{"compound": "amorphous InGaZnO4 of low density (5.53 g/cm³)", "system": "Ga atom (bonded to 4 O; 2.51 Å from the defect) at interstitial H (charge +1; as a hydroxyl; nearest metals Zn at 2.4 Å, Ga at 2.5 Å, Ga at 2.5 Å, In at 2.6 Å and In at 3.0 Å)", "method": "LAK on r2SCAN geometries", "remark": "such values missed their lab check; a learned potential made the glass", "C_Q (e²qQ/h) of ⁷¹Ga [MHz]": -27.1}